First-principles data

## Ru5RhAl6 [Cmmm, no. 65]
PBEsol results
V/N: 13.2 Å3/atom